DFT results

## MgAuSb, (110)-oriented slab, with a thickness of about 11 Å, orientation given in the ordered crystal's own axes
TASK results
E_vac − E_F: 3.7 eV

## CaMg6Y2 [P6/mmm], (10-10) surface, 15.6 Å film
hybrid DFT (HSE06) results
E_vac − E_F: 3.8 eV